Computed values

TaMoCoPt in P-1; DFT (PBEsol); unit-cell edge length a 3.804 angstrom; unit-cell parameter b 3.827 angstrom; cell parameter along the c axis 3.921 angstrom; calculated density 15.44 g cm⁻³; avg. NN distance r_NN 2.696 angstrom; mean interatomic distance between molybdenum and its 12 nearest neighbouring atoms 2.723 angstrom
Br4 Ga1 Hg1 in P-1; r²SCAN+D3(BJ); unit-cell edge length a 6.690 angstrom; unit-cell parameter b 6.773 angstrom; cell parameter along the c axis 9.792 angstrom; calculated density 5.214 g cm⁻³; avg. NN distance r_NN 2.378 angstrom; smallest first-neighbour distance of mercury 2.578 angstrom
Al1 N2 Sc1 in P-4m2, (001) in-plane biaxial strain of -1%; r2SCAN meta-GGA; unit-cell edge length a 3.229 angstrom; cell parameter along the c axis 4.717 angstrom; calculated density 3.375 g cm⁻³; avg. NN distance r_NN 1.964 angstrom; smallest first-neighbour distance of scandium 2.079 angstrom; longest Sc bond length in the first coordination shell 2.079 angstrom
Co4 Sc1 Zn1 in F-43m; r2SCAN meta-GGA; unit-cell edge length a 6.761 angstrom; calculated density 7.438 g cm⁻³; avg. NN distance r_NN 2.527 angstrom; smallest first-neighbour distance of zinc 2.803 angstrom; longest Zn bond length in the first coordination shell 2.928 angstrom
Li3TaO4 in C2/m, -3% biaxial strain in the (001) plane; DFT (PBEsol); unit-cell edge length a 9.506 angstrom; unit-cell parameter b 2.943 angstrom; cell parameter along the c axis 5.164 angstrom; calculated density 6.221 g cm⁻³; avg. NN distance r_NN 1.993 angstrom; smallest first-neighbour distance of tantalum 1.948 angstrom
B1 In1 Sb2 in P-4m2; DFT (PBEsol); unit-cell edge length a 4.053 angstrom; cell parameter along the c axis 6.172 angstrom; calculated density 6.046 g cm⁻³; avg. NN distance r_NN 2.463 angstrom; smallest first-neighbour distance of indium 2.755 angstrom; longest In bond length in the first coordination shell 2.755 angstrom
Ge1 S2 Se6 Sn3 in P3m1, (0001) in-plane biaxial strain of -1.6%; r²SCAN+D3(BJ); unit-cell edge length a 3.669 angstrom; cell parameter along the c axis 24.84 angstrom; calculated density 5.544 g cm⁻³; avg. NN distance r_NN 2.615 angstrom; smallest first-neighbour distance of germanium 2.577 angstrom; longest Ge bond length in the first coordination shell 2.579 angstrom
Al6 As5 P1 in P-4m2; r2SCAN meta-GGA; unit-cell edge length a 3.992 angstrom; cell parameter along the c axis 16.93 angstrom; calculated density 3.494 g cm⁻³; avg. NN distance r_NN 2.440 angstrom